Simulation summary

With r2SCAN+rVV10, we obtain for bixbyite-type In$_2$O$_3$(111) prehydroxylated with 3.4 OH/nm² in bridge sites, after uptake of 2.3 HCl/nm² (surface unit cell of 1.78 nm²) (remark: a rebuilt layer, which a real surface needn't reach; from a provisional projection) a mean Cl-In ICOHP for added chlorine bonded to 2 In of -2.78 eV and a mean Cl-In bond order (ICOBI) for added Cl bonded to 2 In of 0.39.